Computed values

Within rev-vdW-DF2, AlH₃Cl* + Cu* → AlH₂Cl* + CuH* on θ-CuAl₂(101) with mixed Al/Cu termination (remark: this method missed its lab check; the saddle is only one stage's, and another may be higher; DFT didn't follow the whole path) is found to have an activation barrier from reactants adsorbed at infinite separation of 0.28 eV.
Within rev-vdW-DF2, the reaction N2H4* → NH2NH* + H* on Ir(211) precovered with 1.6 acac per nm² (1.82 nm² cell, acac: acetylacetonate) (remark: the layer has a lower arrangement that the search missed; the layer rearranges into a lower form than its reference; the search may have missed a lower arrangement of the layer) is found to have a TS N···H distance (bond cleavage) of 1.49 Å, an imaginary frequency of the transition state (magnitude, rigid slab) of 1022 cm-1, a Q_ads^TS (Bader, net) of 0.05 e and an E_ZPE(TS) − E_ZPE(IS) of -0.24 eV.
C-doped GaAlAs₂ (P-4m2, 3.12% of As sites substituted, 6.8×10²⁰ cm⁻³) (ordered alloy, neutral dopants in a periodic supercell, undoped r2SCAN lattice parameters, without SOC) was studied in LAK on r²SCAN geometries (remark: the same calculation in HSE06 missed its lab check), where its calculated bandgap shift of the undoped host with the same number of holes and a uniform compensating background equals 0.009 eV, its increase in the optical gap ΔE_g,opt (undoped host, equal hole density in jellium) equals 0.226 eV, its conductivity effective mass of the undoped host with an equal hole concentration in jellium equals 0.500 m0 and its unscreened ħω_p (undoped host, same hole concentration in jellium) equals 1.37 eV.
Within PBEsol on rescaled r²SCAN geometries, one B atom captured by the N monovacancy in ZrN in Fm3̄m, no. 225 (B adjacent to 6 Zr) (remark: not checked against measurements) is found to have an interstitial B–vacancy binding energy without zero-point correction (positive = attractive) of 4.61 eV and a trapping energy of interstitial boron at the vacancy (positive if trapping is favourable, including r2SCAN zero-point energy) of 4.62 eV.
Within r²SCAN+rVV10, vacancy-compensated Na-doped Pca2₁ HfO₂, Na on 6.25% of cation sites and vacancies on 4.69% of O sites (fully relaxed, single Hf₃₀Na₂O₆₁ SQS) is found to have an ECN of Na of 5.2, a mean bond length around Na of 2.299 Å, an ECN of Hf of 6.5, a mean bond length around Hf of 2.120 Å, an ECN of O of 3.3 and a mean bond length around O of 2.125 Å.
Fe on Ga's site next to O on N's site in wurtzite GaN in P63mc (charge +1, spin 5/2, about Cs symmetry, nucleus: N with 1 Fe at 1.94 Å and 3 Ga at 1.95 to 1.96 Å, 1.94 Å from the atom with the most spin, mean of 2 alike) was studied in HSE, where its ¹⁴N isotropic hyperfine coupling constant equals 4.65 MHz, its dipolar hyperfine coupling T of ¹⁴N (A∥ = A_iso + 2T) equals 1.04 MHz, its ¹⁴N quadrupole coupling constant e²qQ/h equals -0.64 MHz, its nuclear quadrupole coupling asymmetry η equals 0.16, its Voronoi atomic spin population ρ equals 0.186 electrons and its s-orbital spin population in the atom's PAW sphere equals 0.009 electrons.
the reaction Rh(CH2CHCH2)2* + O* → Rh(CH2CHCH2)* + CH2CH(CH2)O* on Rh(100) was studied in optB88-vdW//rev-vdW-DF2 (remark: the same calculation in rev-vdW-DF2 missed its lab check; only an estimate, as no saddle converged), where its activation barrier from reactants adsorbed at infinite separation equals 1.05 eV.
Within r²SCAN, the recoil ejection of GeF from the surface of fluorinated rutile GeO2(110), with 5.6 terminal F and 5.6 bridging F per nm² (kick along the outward normal to the group GeF as a whole with ligands that it shared with its neighbours, which has 4 Ge-O, 1 Ge-F and 1 F-Ge bonds to the surface and whose Ge lies 1.96 Å below the highest atom, 1.07 nm² cell at 0 K) is found to have an average Bader charge on the bonded F neighbours prior to recoil of -0.66 e, an average Bader charge on the bonded Ge neighbours prior to recoil of 2.46 e and an average Bader charge on the bonded O neighbours prior to recoil of -1.20 e.
Within r²SCAN+rVV10//rev-vdW-DF2, the reaction Co(acac)3* → Co(CH3C(O)CHC(CH2)O)(acac)2* + H* on Si-terminated CoSi2(111) precovered with 2.0 N(CH3)2 per nm² (1.49 nm² cell, acac: acetylacetonate) (remark: the same calculation in rev-vdW-DF2 missed its lab check on clean surfaces' barriers) is found to have a forward activation barrier from the adsorbed reactant of 1.35 eV and a saddle-point energy with respect to the gaseous reactant of 0.31 eV.
Within HSE, the tetragonal (P42/nmc) phase of Hf₀.₅Zr₀.₅O₂ with cation-site Al on 6.25% of cation sites and anion-site F on 3.12% of anion sites (fully relaxed, single Hf₁₅Zr₁₅Al₂O₆₂F₂ SQS) (remark: not checked against measurements; the tetragonal cell is distorted, and is tetragonal only on average) is found to have a calculated VBM–CBM gap (counting any defect levels) of 5.89 eV.
An O atom (bonded to 1 In, 1 Ga and 2 Zn; 2.93 Å from the defect) at interstitial H (charge +1; as a hydroxyl; nearest metals Zn at 2.3 Å, Ga at 2.4 Å, Zn at 2.5 Å, Ga at 2.6 Å and Zn at 3.1 Å) in amorphous InGaZnO_x (In/Ga/Zn molar ratio 1/1/4) was studied in LAK on r²SCAN geometries (remark: such values missed their lab check; a learned potential made the glass; includes a lasting rearrangement of the glass), where its nuclear quadrupole coupling constant C_Q of ¹⁷O equals 1.86 MHz.
The band of the skeletal bend at CH bonded to two C and Co (mixed with the antisymmetric Co-C stretch of CH bonded to two C and Co; 2 modes per cell) at the reacting site after the step CoCp(CO)2 → Co(C5H5)(CO)* + CO* on adsorbate-free Ru(0001) (cell covering 1.0 square nanometres) was studied in r²SCAN+rVV10 (remark: such values missed their lab check in r2SCAN+rVV10; the product may have lower forms), where its intensity-weighted band centre (harmonic) equals 594 cm-1 and its vibrational wavenumber in the harmonic approximation with hydrogen exchanged for deuterium equals 524 cm-1.
Within HSE, Sn_Ga + H near the interface of amorphous HfO₂ on amorphous InGaZnO₄ (in the amorphous InGaZnO₄, 1.2 Å away from interface 1) (remark: one site in one model) is found to have a total spin magnetisation in charge state 0 of 0.00 μB.
Within r²SCAN, the Ga–O complex (GaSi–OC) in 4H-SiC in P6₃mc, no. 186 (4H structure, charge state +1, at the silicon site coordinated by 4 C at 1.89 to 1.90 Å and the carbon site coordinated by 4 Si at 1.88 to 1.90 Å) (remark: such values missed their lab check) is found to have an initial-state Si 2p core-level binding-energy shift relative to the perfect crystal, averaged over 3 atoms 2.5 Å from the defect center of 1.43 eV, an initial-state C 1s core-level binding-energy shift relative to the perfect crystal, averaged over 3 atoms 2.5 Å from the defect center of 0.12 eV, an initial-state C 1s core-level binding-energy shift relative to the perfect crystal, averaged over 5 atoms 3.2 Å from the defect center of 0.63 eV, an initial-state C 1s core-level binding-energy shift relative to the perfect crystal, averaged over 3 atoms 3.9 Å from the defect center of 0.56 eV and an initial-state Si 2p core-level binding-energy shift relative to the perfect crystal, averaged over 3 atoms 3.9 Å from the defect center of 0.22 eV.
The recoil ejection of Cl from the surface of initially bare Cu(110), then modified (added Cl: 16.7 per nm²) (kick along the outward normal to the Cl atom, which has 2 Cl-Cu bonds to the surface and lies 2.61 Å below the highest atom, 0.72 nm² cell at 0 K) was studied in PBEsol on r²SCAN geometries (remark: the same calculation in r2SCAN missed its lab check on differences between elements' cohesive energies), where its energy required to fully detach neutral Cl without re-optimisation of any atomic positions equals 4.71 eV.
Within HSE, Hf at the Al position (HfAl) in theta-Al₂O₃ (Al site surrounded by 6 O atoms averaging 1.93 Å away, m_tot(q = +1) = 0 μB, m_tot(q = 0) = 1 μB) (remark: such energies were too low in their lab check) is found to have a vertical optical transition energy for electron ionization at q = 0 of 2.65 eV and a vertical emission energy for recombination of a valence band hole with the defect in charge state 0 of 3.93 eV.
fluorine interstitial defect in a-Ga-Zn-O, Ga/Zn = 1/5 (mean over 4 sites with 3 Zn around the defect's anion) was studied in HSE (remark: a learned potential made the glass; not checked against measurements; a lower hop is often missed; one hop doesn't show how mobile it is), where its lowest single-hop migration barrier of F, charge -1 equals 0.67 eV.
Within LDA, vacancy-compensated Be-doped Pca2₁ Hf₀.₅Zr₀.₅O₂, Be on 3.12% of cation sites and vacancies on 1.56% of O sites (coherent with the (001) plane of the polar phase at -2% biaxial strain, in its own most stable orientation, one SQS supercell (Zr₁₆Hf₁₅BeO₆₃)) (remark: not checked against measurements) is found to have a smallest pseudocubic lattice constant of 4.895 Å, an intermediate pseudocubic lattice parameter of 5.087 Å and a length of the longest pseudocubic cell edge of 5.216 Å.
Within HSE06 on r²SCAN geometries, a Ga atom (neighbours O at 1.85, 1.86, 1.87 and 1.92 Å; nearest metal Zn at 2.81 Å; 4.06 Å from the defect) at an O vacancy with one H 4.3 Å away (charge 0; as H on metal; the missing O was bonded to 2 In and 2 Zn; the metals nearest to the vacant site are Zn at 1.9 Å, In at 2.1 Å, Zn at 2.2 Å, Zn at 2.6 Å and Zn at 3.2 Å) in amorphous In-Ga-Zn oxide (In:Ga:Zn = 1:1:2) (remark: not checked against measurements; a learned potential made the glass; it may ionize in a larger cell; this method's Ga and In couplings were 30 to 70% too small in two measured radicals; the isotropic part lacks core polarization; this form is never the stable one in HSE06) is found to have a ⁶⁹Ga isotropic hyperfine coupling constant of 117 MHz, a smallest-magnitude ⁶⁹Ga A-tensor principal value of 114 MHz, a ⁶⁹Ga hyperfine tensor eigenvalue of second-largest magnitude of 114 MHz and a largest-magnitude principal value of the ⁶⁹Ga hyperfine tensor of 125 MHz.
Within RPBE on rescaled r²SCAN geometries, a free-standing 0.76 nm thick (10-10) film of Ni2Al3 in P-3m1 (7 atomic layers, both faces Al-terminated, 300 K, current along [0001]) (remark: not checked against measurements) is found to have a ballistic conductance divided by width (G_b/W) of 3.31 G₀/nm, a Sharvin conductance per unit area of 0.331 ×10¹⁵ S/m², a ballistic conductance per unit area relative to bulk of 0.736 and a σ/σ_bulk in the constant relaxation time approximation with τ = τ_bulk of 0.598.
Within PBEsol ΔSCF on r²SCAN+rVV10 geometries, a C atom (in C8H21N2Si; bonded to 2 H, N and C; one of 4 alike) of reacted SiH2(NEt2)2 (split into C8H21N2Si (on Cu and O) and H (on Cu)) on bare Cu2O(111) (coverage 0.81 per nm²) (remark: its lab check passed, but had no case like this; another termination may be more stable; the surface is metastable, as it has a lower form; includes a rearrangement of the slab; other products may be lower) is found to have a C 1s core-level binding energy (CLBE, from the surface's pre-adsorption vacuum level, aligned to one measured peak) of 291.61 eV.
Within CCSD(T)//ωB97X-D3(BJ), the protolysis reaction AlH(CH₃)₂(g) + HN(CH₃)₂(g) → Al(N(CH₃)₂)(CH₃)₂(g) + H₂(g) is found to have a Δ_rH(298 K) of -90.1 kJ/mol.
SiMe3Cl adsorbed on bare tetragonal SrTiO3(001), TiO2-ended (undissociated, 0.83 molecules/nm²) was studied in r²SCAN+rVV10 (remark: the real surface's reconstruction is left out; at best metastable, as a reacted form is lower in r2SCAN+rVV10), where its net Bader charge of the adsorbate equals 0.03 e and its adsorbate-induced shift of the vacuum level equals -0.64 eV.
Within r²SCAN+rVV10 on rescaled r²SCAN geometries, one F atom captured by the Ta monovacancy in AlTa₂C in P6₃/mmc, no. 194 (F coordinated by 3 Al and 1 Ta, vacancy formation energy included, F referenced to F₂ gas and removed Ta to elemental Ta) (remark: not checked against measurements) is found to have an E_sol (no ZPE) of 0.07 eV and an E_sol incl. r2SCAN ZPE of 0.09 eV.